Calculated properties

With r2SCAN meta-GGA, we obtain for BaCaMg (space group I4/mmm, #139) (remark: the magnetic order is undecided) a magnetic moment of 0.17 μB per atom.
With r2SCAN meta-GGA, we obtain for Zr5CdIn3 (space group P6_3/mcm, #193) a magnetic moment of 0.00 μB per atom.
With r2SCAN meta-GGA, we obtain for Ge2Te3 (space group C2/c, #15) a magnetic moment of 0.00 μB per atom.
Calculations on Ba3Pd2Au3 (space group P-62m, #189) with r2SCAN meta-GGA yield a magnetic moment of 0.00 μB per atom.
With r2SCAN meta-GGA, we obtain for Lu2Ru (space group I4/mcm) a magnetic moment of 0.00 μB per atom.
Calculations on Mn3Ru13 (space group Amm2, #38) with r2SCAN meta-GGA yield a magnetic moment of 0.10 μB per atom.
With r2SCAN meta-GGA, we obtain for TiO2(B) (space group C2/m) a magnetic moment of 0.00 μB per atom.
Calculations on Ag2GeTeS2 (space group Imm2) with r2SCAN meta-GGA yield a magnetic moment of 0.00 μB per atom.